Computed values

WC predicts that Cu2ScAlO4 in R-3m, No. 166 (periodic 1/1 multilayer) (remark: doubtful: it includes the strain energy of another functional's geometry) has a ΔE_f of -2.2 eV/atom. LDA predicts that TiTa2Ge2Si4 in C222 (remark: doubtful: it includes the strain energy of another functional's geometry) has a ΔE_f of -0.5 eV/atom. PET-MAD-S 1.6 (machine-learned potential) gives SnCd3S2Se2 in R3m, No. 160 a ΔE_f of -0.6 eV/atom. LDA gives Ti2GeC in R3m, No. 160 (remark: doubtful: it includes the strain energy of another functional's geometry) a ΔE_f of -0.9 eV/atom. PBEsol predicts that CoNi3S4 in P-43m, No. 215 has a ΔE_f of -0.4 eV/atom. HSE06 predicts that MgCd2ZnS4 in R3m has a ΔE_f of -1.0 eV/atom. PBEsol predicts that LiPr2O3H in Immm, No. 71 has a ΔE_f of -2.6 eV/atom. rVV10 gives Ag2CdSiSe2Te2 in Fmm2 (remark: doubtful: it includes the strain energy of another functional's geometry) a ΔE_f of -0.2 eV/atom. r2SCAN gives KNaTeBr6 in P312, No. 149 a ΔE_f of -1.2 eV/atom. r2SCAN gives InGaPBi in Cc, No. 9 a ΔE_f of -0.2 eV/atom. PET-OMat-S (machine-learned potential) gives InAl3P2Sb2 in P-4m2, No. 115 a ΔE_f of -0.3 eV/atom. PBEsol predicts that CrP2 in P-6m2 has a ΔE_f of -0.5 eV/atom.